Calculated properties

crystal & system & method & remark & thermochemical threshold E$_{th}$(0 K) [eV] \\
\hline
gas-phase dissociative ionization e⁻ + triaz → (CH3)2CHNN + NiPr⁺ (rearranged) + 2 e⁻ & parent molecule: the neutral radical of the 1,3-diisopropyltriazenido ligand & CCSD(T)//ωB97X-D3(BJ) & not checked against measurements & 8.20 \\
e + Cr(CO)$_5$(PH$_3$) → PH$_3$ + Cr(CO)$_5$+ + 2e (dissociative ionization, gas phase) & - & B2GP-PLYP-D3(BJ)//ωB97X-D3(BJ) & not checked against measurements; the double hybrid and the other functionals disagree; a ground state's spin is unsure & 10.77 \\